rev-vdW-DF2 run on a-SiO2 terminated by OH at an areal density of 4.1 nm⁻², band of the rock of CH3 bonded to N (the lower in wavenumber of 2 such; one mode per cell) at the reacting site after the step (O)2Hf(NEtMe)2* + H2O → (O)2Hf(NEtMe)(OH)* + HNEtMe (earlier: Hf(NEtMe)4 binds at O-H and loses NEtMe as HNEtMe, then the grafted group loses NEtMe as HNEtMe to another O-H), 1.5 nm² supercell (remark: such values missed their lab check in r2SCAN+rVV10; one small patch, and a learned potential made the glass; the product may have lower forms) finished: harmonic wavenumber = 1093 1/cm
r2SCAN+rVV10 run on a-InGaZnO4 terminated by OH at an areal density of 6.9 nm⁻², band of the twist of SiH2 bonded to two O (one mode per cell) at the reacting site after the step O-SiH2(NHtBu)* + H2O → O-SiH2(OH)* + tBuNH2 (earlier: SiH2(NHtBu)2 binds at O-H and loses NHtBu as tBuNH2), 1.2 nm² supercell (remark: such values missed their lab check in r2SCAN+rVV10; one small patch, and a learned potential made the glass; the product may have lower forms) finished: harmonic wavenumber = 780 1/cm, harmonic frequency with H replaced by D = 586 1/cm
r2SCAN+rVV10 run on β-Si3N4(0001) with NH2 and NH coverages of 6.0 and 6.0 nm⁻², band of the rock of NH2 bonded to Si (2 modes per cell) at the reacting site before the step N-HfCl(NH2)2* + NH3 → N-Hf(NH2)3* + HCl (earlier: HfCl4 binds at N-H and loses Cl as HCl, then NH3 replaces the grafted group's Cl with NH2, releasing HCl (twice)), 1.5 nm² supercell (remark: such values missed their lab check in r2SCAN+rVV10) finished: intensity-weighted band center in the harmonic approximation = 912 1/cm, harmonic frequency with H replaced by D = 725 1/cm
r2SCAN+rVV10 run on OH-covered monoclinic HfO2(-111) (2.3 terminal OH nm⁻², 2.3 bridging OH nm⁻²), band of the antisymmetric Mo-C stretch of C bonded to Mo and O (the lower in wavenumber of 2 such; 2 modes per cell) at the reacting site after the step Mo(CO)6 → Mo(CO)5* + CO, 1.3 nm² supercell (remark: such values missed their lab check in r2SCAN+rVV10; the product may have lower forms) finished: intensity-weighted band center in the harmonic approximation = 361 1/cm, harmonic frequency with H replaced by D = 360 1/cm
rev-vdW-DF2 run on hydroxylated α-Al2O3(0001) surface with 15.3 bridging OH groups per nm², band of the O-H stretch of OH bonded to two Al (2 modes per cell) at the reacting site after the step O-SiMe3* + ZnEt2 → O-ZnEt* + SiMe3Et (earlier: SiMe3(NMe2) binds at O-H and loses NMe2 as HNMe2), 1.4 nm² supercell (remark: such values missed their lab check in r2SCAN+rVV10; the product may have lower forms) finished: intensity-weighted band center in the harmonic approximation = 3736 1/cm
r2SCAN+rVV10 run on Si(111), with one OH on each top Si atom, gain peak (mostly the O-H stretch of OH bonded to Hf and Si; the lower in wavenumber of 2 such) in the infrared difference spectrum (after less before, reacting groups only, field normal to the surface, 20 cm-1 line width) of the step O-H* + HfCl4 → O-HfCl3* + HCl, 1.2 nm² cell (remark: an idealized termination; the product may have lower forms) finished: harmonic wavenumber = 3665 1/cm